First-principles data

Q: What does r²SCAN with HSE06's shift give for melt-quenched amorphous Ga0.12Ge0.46Sb0.11Se0.31 (remark: a learned potential made the glass; this method failed a lab check: Tauc gap, between like materials)?
A: The calculated band gap energy by the Tauc method is 0.589 eV.

Q: What does r²SCAN with HSE06's shift give for melt-quenched amorphous In0.64Ge0.3Sn0.06O1.68 (remark: a learned potential made the glass)?
A: The calculated band gap energy by the Tauc method is 2.39 eV and the refractive index at 633 nm is 2.024.